DFT results

compound & space group & case & theory & remark & net magnetic moment [μB per atom] \\
\hline
LaMnGe & P4/nmm & +2% axial strain along [001] at fixed cross-section & BEEF-vdW & - & 0.6 \\
NpPd$_2$Si$_2$ & I4/mmm & - & WC & - & 0.0 \\
alpha-Sr$_2$VO$_4$ & - & -1.5% (100) biaxial strain, out-of-plane dimension fixed & DFT-LDA & - & 0.1 \\
ScMn$_2$Ge$_4$ & I4/mmm & - & GGA-PBEsol & - & 0.8 \\
ScBi$_3$V$_2$O$_9$ & C2/m & - & GGA-PBEsol & - & 0.1 \\
Y$_2$Co$_6$Al$_3$B & P$\bar{6}$m2 & -2% axial strain in the [0001] direction & HSE & doubtful & 0.7 \\
MgMnW2O8 & P2 & spins parallel & B1WC & - & 0.4 \\
CrRuP & Pnma & under biaxial strain of +2.4% in the (001) plane & MN12-SX & - & 0.0 \\